[r2SCAN+rVV10] Pd2ZrTe3 (P2_1/m): ħω_p (intraband, unscreened) = 2.52 eV, smallest principal value of unscreened ħω_p = 1.39 eV, lowest plasmon frequency = 16.62 eV, solar energy absorption of an opaque layer = 58 %, visible light transmittance of a 10 nm film = 41 %, width of the hyperbolic frequency range = 0.00 eV